Computed values

## C₆H₆N₂OS₂ (P2₁)
DD-PBE0 results
calculated minimum vertical band gap: 3.864 eV

## SnGe₂SiTe₈ (P4̄)
PBEsol results
E_form: 0.0 eV/atom

## SnGeS₂Se₂ (Cm), biaxially strained by +1% in the (100) plane
rev-vdW-DF2 results
volume per atom: 23 Å³/atom

## Sc₅RhPd₄ (P4/mmm), under biaxial strain of +2% in the (100) plane, other dimensions fixed
r2SCAN results
remark: doubtful
ΔE vs. the undeformed cell: 11.98 meV per atom

## sodium tellurate (Na₂TeO₄) (Cmcm)
PBEsol results
remark: doubtful
minimum optical phonon frequency ω_min at the Γ point (imaginary modes negative): -39.77 cm⁻¹

## CdCr2VO6 (R3)
PBEsol+DMFT results
largest lasting magnetic moment of any d shell in the paramagnetic regime: 2.901 μ_B
maximum short-time (τ = 0) d-shell moment: 3.050 μ_B

## V4Si2CN (P-3m1)
LDA results
E_form: -0.9 eV/atom

## Sc3VFe4 (R-3m)
PBEsol results
volume per atom: 14 Å³/atom

## In₃Ga₄P₆As (R3m), under biaxial strain of +3% in the (0001) plane, other dimensions fixed
PBEsol results
harmonic mean of the directional hole effective masses: 0.304 m₀
ΔE vs. the undeformed cell: 20.35 meV per atom
mean in-plane normal stress in the tension-positive convention: 4.576 GPa

## HfSi₅N₈ (I4̄)
PBEsol results
remark: doubtful: the cell is unstable against strain in DFT
elastic modulus C11: 135.4 GPa
elastic modulus C12: 402.7 GPa
elastic modulus C13: 184.2 GPa
elastic modulus C33: 256.1 GPa
elastic modulus C44: 117.2 GPa

## CsRbNaYCl₆ (F4̄3m)
PBEsol results
minimum optical phonon frequency ω_min at the Γ point (imaginary modes negative): -38.36 cm⁻¹
one-third of the trace of the high-frequency dielectric tensor: 2.789
polarization-averaged long-wavelength refractive index: 1.670
birefringence n_∥ − n_⊥ relative to the optic axis: 0.000

## P3AsS6 (P21/m)
rev-vdW-DF2 results
E_form: -0.1 eV/atom